{"formula": "orthorhombic Bi4O4TeSe", "sg": "#65", "xc": "SevenNet-l3i5 (machine-learned potential)", "mixing enthalpy with respect to I4/mmm Bi2O2Se and I4/mmm Bi2O2Te [meV/atom]": 3.550}